DFT results

## TiN (Fm-3m, No. 225), on the lattice of ScN
MACE-MPA-0 (machine-learned potential) results
polycrystalline longitudinal elastic wave velocity vl: 7.255 km s⁻¹
polycrystalline shear wave velocity: 4.370 km s⁻¹
Debye temperature derived from elastic moduli: 637.1 K
experiment: unstrained TiN (B1, Fm-3m): Debye temperature 636 K (calorimetric, computed per mole of metal atoms, not per mole of all atoms, low-temperature specific heat)

## Zr2S3Se (P3m1, No. 156)
PBE0@PBE results
theoretical lowest direct bandgap: 2.731 eV